MgCd2HgTe4 in Cm was studied in WC, where its volume equals 34 Å³/atom. CoPtB2 in Pmn2_1, No. 31 (at the lattice parameters of FeCoB2) was studied in WC, where its density of states within about 0.2 eV of the Fermi level equals 0.533 states/eV per atom. Within DFT (PBEsol), GaAl5P3As3 in P3m1 (+2% biaxial strain in the (0001) plane) is found to have a theoretical smallest direct gap of 1.175 eV. NiAs-type titanium arsenide was studied in DFT (LDA), where its volume equals 17 Å³/atom. Mo6SnS8 in R-3 (-1.6% uniaxial strain along [0001]) was studied in DFT (LDA) (remark: doubtful), where its density of states within about 0.4 eV of the Fermi level equals 0.481 states/eV per atom. Hf2LaKSe6 in P4/mmm, No. 123 was studied in DFT (PBE), where its density equals 5.956 g/cm³, its mean distance to the nearest neighbour equals 2.799 Å, its lattice constant a equals 5.210 Å, its lattice constant c equals 10.36 Å and its mean distance from the Hf site to its 6 nearest neighbours equals 2.618 Å. Within PBE+D3(BJ), cubic zinc selenide (+3% (111) biaxial strain) is found to have an energy relative to the unstrained cell of 14.65 meV/atom and a mean in-plane stress, positive in tension of 3.533 GPa. ordered Mg0.5Cd0.5SnO3 in R3, No. 146 (ε_biax = +1.5% in the (11-20) plane, all other strains zero) was studied in SevenNet-l3i5+D3(BJ) (machine-learned potential), where its energy relative to the unstrained cell equals 5.071 meV/atom and its mean in-plane stress, positive in tension equals 4.247 GPa. Fe10Sr4NaAs10 in I4/m, No. 87 was studied in DFT (PBE), where its lattice constant a equals 8.831 Å and its lattice constant c equals 11.66 Å. CeOCl (cerium oxychloride) in P4/nmm, No. 129 was studied in MACE-MPA-0 (machine-learned potential), where its lowest optical phonon at the zone centre (negative if imaginary) equals 102.1 cm⁻¹. BiIn2Ni6Sb in Pmm2, No. 25 was studied in DFT (r2SCAN), where its lattice constant a equals 4.197 Å, its lattice constant b equals 5.162 Å, its lattice constant c equals 7.300 Å, its density equals 9.580 g/cm³ and its mean distance to the nearest neighbour equals 2.502 Å. Within LAK, ZrHfCN in R3m, No. 160 (remark: doubtful: it includes the strain energy of another functional's geometry) is found to have a formation energy of -1.5 eV/atom. Within DFT (PBE), CaB6 (calcium hexaboride) in Pm-3m, No. 221 (+0.8% (110) biaxial strain) is found to have a density of 2.417 g/cm³, a mean distance to the nearest neighbour of 1.874 Å, a shortest distance from B to its first shell of neighbours of 1.676 Å, a longest distance from B to its first shell of neighbours of 1.756 Å and a strain normal to the (110) plane of -0.571 %. In the lab, unstrained CaB6 (Pm-3m) shows a density of 2.45 g/cm³. Within DFT (PBE), a nanosheet of PtSn2S2Se4 (biaxial in-plane strain ε = +3.2%) is found to have an ionization potential of 6.2 eV. A sheet of WSTe (+1% biaxial strain in its plane) was studied in PBE0@PBE (remark: doubtful), where its electron affinity equals 2.7 eV. Within MACE-MPA-0 (machine-learned potential), Mg2H2GeO5 in Imm2 (+4.5% shear strain between [010] and [001]) is found to have an energy relative to the unstrained cell of 1.008 meV/atom and a shear stress of 0.566 GPa. Fe2CoPd2Ni in Amm2 (+1.5% uniaxial strain along [010]) was studied in DFT (PBE), where its magnetic moment equals 1.5 μB/atom. Pt2SnTe6 in P-3m1, No. 164 was studied in PBE+D3(BJ), where its formation energy equals -0.3 eV/atom. Ga3PAs2 in P3m1 (P3m1 order with 33% unlike pairs) was studied in DFT (PBE), where its density equals 4.750 g/cm³, its mean distance to the nearest neighbour equals 2.435 Å, its lattice constant a equals 3.993 Å and its lattice constant c equals 19.75 Å. Within DFT (r2SCAN), Rb12IClBr10 in C2/m, No. 12 (at 1.5 GPa) is found to have a volume of 33 Å³/atom. Within DFT (PBEsol), NiScSb in F-43m, No. 216 (at the lattice parameters of LuNiSb) is found to have a largest spin moment on one atom of 0.000 μB. VS2 in P-3m1 was studied in DFT (LDA), where its density of states within about 0.2 eV of the Fermi level equals 0.694 states/eV per atom and its mean Fermi velocity equals 3.395 10⁵ m/s. Within DFT (PBEsol), VTiHfN3 in P3m1, No. 156 (at 4 GPa) is found to have a density of states within about 0.2 eV of the Fermi level of 0.482 states/eV per atom. Within hybrid DFT (HSE06), SnO (tin monoxide) in Pmn2_1, No. 31 (at 2 GPa) is found to have a theoretical band gap of 2.0 eV. Experimentally, SnO (P4/nmm) at ambient pressure has a band gap of 0.7 eV. NbTiC2 in P4/mmm, No. 123 was studied in PET-OMat-S (machine-learned potential), where its lowest optical phonon at the zone centre (negative if imaginary) equals 250.1 cm⁻¹. Within DFT (PBEsol), Sn2Cu3Ni3 in Pm, No. 6 (strained +1.5% in shear between [010] and [001]) is found to have a density of states within about 0.2 eV of the Fermi level of 0.483 states/eV per atom, an energy relative to the unstrained cell of 0.527 meV/atom and a shear stress of 0.879 GPa. Sc3GaAl2N6 in Amm2 (+2.4% biaxial strain in the (100) plane) was studied in PET-OMat-S+D3(BJ) (machine-learned potential), where its energy relative to the unstrained cell equals 14.27 meV/atom and its mean in-plane stress, positive in tension equals 7.589 GPa. double perovskite MoZnBa2O6 (-2.25% (001) biaxial strain) was studied in DFT (r2SCAN) (remark: doubtful), where its hole mass (harmonic mean over directions) equals 0.721 m_e. ordered W0.375Mo0.625N in P-3m1, No. 164 (-1% [1-100] uniaxial strain) was studied in DFT (PBEsol), where its volume equals 10 Å³/atom. Within DFT (PBE), NbTaTiC3 in P3m1, No. 156 (+0.75% (10-10) biaxial strain) is found to have a theoretical band gap of 0.0 eV. Ca4Al6O13 in I-43m (-2% biaxial strain in the (001) plane) was studied in DFT (PBE), where its electron effective mass equals 0.46 m_e. Within revPBE, HfSrH6 in R-3m, No. 166 is found to have a density of states within about 0.2 eV of the Fermi level of 0.064 states/eV per atom.